Simulation summary

[r2SCAN+rVV10] GaF3(01-12) at its fivefold site, ligand transfer F* + SOCl2 → Cl* + SOFCl, which hands Cl to a top Ga atom (originally bonded to 5 F), 2.01 nm² cell (remark: the ligand ends on another atom): Cl-Ga distance of the target bond in the product = 3.87 Å